According to PBEsol on HSE06 geometries, Cl on O's site next to N on O's site in monoclinic ZrO2 [P21/c] (charge +1, spin 1/2, on the O site with 3 Zr at a mean 2.09 Å and the O site with 3 Zr at a mean 2.09 Å, about C1 symmetry, nucleus: Zr with 5 O at 2.04 to 2.24 Å, 1 N at 2.16 Å and 1 Cl at 2.63 Å, 2.16 Å from the atom with the most spin) (remark: this charge is never the stable one; the sign means little, as η is near 1) has a ⁹¹Zr nuclear quadrupole coupling constant (NQCC) of -36.5 MHz.